DFT results

Q: What does ωB97M-V//ωB97X-D3(BJ) give for the gas-phase dissociation InH2(OMe)⁻ → InH2⁻ + OCH3 (remark: not checked against measurements)?
A: The fragmentation energy at 0 K is 2.61 eV.

Task: estimate the ωB97M-V//ωB97X-D3(BJ) result for the removal of one neutral chlorine atom from a free, rearranged NiCl2(C2H4)⁺ ion to leave NiCl(C2H4)⁺ (remark: not checked against measurements).
Answer: fragmentation energy at 0 K 1.90 eV